With DD-PBE0 on HSE06 geometries, we obtain for a germanium–silicon divacancy (V_Ge–V_Si) in zincblende SiGe (ordered alloy, q = -3, S = 1/2, approximately C1 symmetry) (remark: sensitive to the k-mesh) a total spin population on the Ge atoms of 0.59 electrons and a total spin population on the Si atoms of 0.41 electrons.